First-principles data

formula; symmetry; method; average volume per atom [Å³/atom]
MoSSe; P-3m1; optB88-vdW; 20